| formula | space group | system | method | remark | ⁶⁷Zn quadrupolar coupling constant CQ [MHz] | net spin within the atom's Voronoi cell [electrons] |
|---|---|---|---|---|---|---|
| alpha-alumina | - | Zn dopant on an Al site complexed with the Al vacancy (Zn_Al–V_Al), charge -1, spin 3/2, about C1 symmetry, nucleus: Zn with 6 O at 1.93 to 2.18 Å, part of the defect, 4.69 Å from the atom with the most spin | DD-PBE0 on HSE06 geometries | the ground state is unsure | 18.1 | 0.027 |
| wurtzite GaN | P63mc | Fe on Ga's site next to Zn on Ga's site, charge 0, spin 2, about C1 symmetry, nucleus: Zn with 4 N at 1.99 to 2.13 Å, part of the defect, 3.19 Å from the atom with the most spin | DD-PBE0 on HSE06 geometries | - | 25.7 | -0.008 |